DFT results

## IrPt2Y3Zn3 (P-62m, No. 189)
DFT (r2SCAN) results
remark: metallic, and in good metals electrons carry most of the heat
K/G: 3.17
v_l: 4.01 km/s
transverse acoustic velocity: 1.89 km/s
Debye sound velocity v_D: 2.13 km/s
Debye temperature (Θ_D): 236 K
glass limit of κ_lat: 0.60 W/m·K

## CrRh3Zn2 (Cmmm, No. 65)
DFT (r2SCAN) results
remark: metallic, and in good metals electrons carry most of the heat
K/G: 2.25
v_l: 5.60 km/s
transverse acoustic velocity: 2.96 km/s
Debye sound velocity v_D: 3.30 km/s
Debye temperature (Θ_D): 415 K
glass limit of κ_lat: 1.1 W/m·K